DFT results

Formula	Symmetry	Case	Method	Remark	Enthalpy of formation [eV atom⁻¹]
ZrSnBr6	C2/m	-	r2SCAN+D3(BJ)	-	-1.49
TiZr2Se3Te3	Cm	two-dimensional (2D) nanosheet, 1 ML	SevenNet-0 (machine-learned potential)	doubtful: it includes the strain energy of another functional's geometry	-1.06
Bi2Sn3PdSr3	P-62m	-	BEEF-vdW	doubtful: it includes the strain energy of another functional's geometry	-0.62
RbSr2BiO5	Immm	-	MS-PBEl	doubtful: it includes the strain energy of another functional's geometry	-1.85
In4ZnPd	P4/mmm	-	GGA-PBEsol	-	-0.20
CoNiCu6	P3m1	-	r2SCAN+rVV10	doubtful: it includes the strain energy of another functional's geometry	0.05
Co2IrCr	Cmcm	-	PET-OMat-S (machine-learned potential)	-	-0.10
Bi3Sb5P6Se2	Cm	-	DFT-LDA	doubtful: it includes the strain energy of another functional's geometry	0.02